Simulation summary

According to r²SCAN, Fe3PtAs4 [Pm] has an average Fe Bader charge of 0.59 e, an average Pt Bader charge of -0.40 e and an average As Bader charge of -0.34 e.